At the HSE06 on r2SCAN geometries level, interstitial carbon at an a-type threading edge dislocation (TED) in SiC (space group P6<sub>3</sub>mc) (4H polytype, b = 1/3⟨11-20⟩, line direction [0001], slip plane (1-100), lowest-energy core found, defect spacing 10.1 Å along the line) (remark: the same calculation in r2SCAN missed its lab check in Si; may not be converged with the cell's size; a better reconstructed core would probably bind less; may include the metastable core's own relaxation) shows a segregation energy to the dislocation for charge state 0, sign chosen so that positive means attraction of 8.64 eV and a segregation energy to the dislocation for charge state +1, sign chosen so that positive means attraction of 8.24 eV.